DFT results

| crystal | symmetry | system | method | result |
|---|---|---|---|---|
| orthorhombic Fe$_{3}$PtPd$_{2}$ | No. 47 | - | EAM (force field) | volume 13 Å³/atom |
| RhPt2Bi4 | - | (001) film, about 12 Å thick (on the ordered crystal's own axes), with Sb for the outermost Bi | DFT (PBEsol) | calculated band gap 0.0 eV |